First-principles data

* C3H5NTe2 (P-1, No. 2): PBEsol0 calculated minimum direct band gap 3.565 eV